Simulation summary

r2SCAN gives MgPd4Pt3 (C2/m) a N(EF) of 1.35 per eV per atom.

r2SCAN predicts that AgPdZn2 (P4/mmm) has a CIELAB lightness of 92, a colour parameter a* of -3, a b* (CIELAB color) of 29 and a CIELAB chroma of 29.